KCeSe4 (space group No. 125), (100)-oriented surface, slab thickness = 9.4 Å by r2SCAN (remark: doubtful: it includes the strain energy of another functional's geometry) → surface energy per unit area 0.52 J/m²
LaVO4 (lanthanum vanadate) (space group No. 125), (100)-oriented surface, slab thickness = 11.5 Å by MS-B86bl (remark: doubtful: it includes the strain energy of another functional's geometry) → surface energy per unit area 0.24 J/m²